When LiBaP (space group P-62m) (+2.4% biaxial strain in the (0001) plane) is calculated with MACE-MPA-0 (machine-learned potential) (remark: without LO-TO splitting), the highest zone-center phonon frequency is 257 cm-1.